First-principles data

Crystal  System  Theory  Average distance between the defect Si atom and 2 neighboring N atoms [Å]
cubic boron nitride  Si dopant on a B site neighboring a vacant B site, Cs geometry, charge q = 0  PBEsol at r2SCAN's lattice  1.671